First-principles data

clean Ru(0001), Ru atom (bonded to 10 C) of intact adsorbed Ru(EtCp)2, coverage 0.99 per nm² by r²SCAN on r²SCAN+rVV10 geometries (remark: at best metastable, as a reacted form is lower) => initial-state Bader charge of Ru (no core hole) 0.62 e
clean RuAl(110), surface Ru atom (bonded to H, 6 Al and 4 Ru, and to C of the adsorbate; 0.1 Å above the adsorbate-free surface's top heavy atom; one of 2 alike) beside intact adsorbed Sn(NMe2)4, coverage 1.00 per nm² by r²SCAN on r²SCAN+rVV10 geometries (remark: partly dissociated, with a bond stretched by over 18%; at best metastable, as a reacted form is lower) => initial-state Bader charge of Ru (no core hole) -1.61 e, Ru Bader charge (core-hole state, incl. hole charge) -1.47 e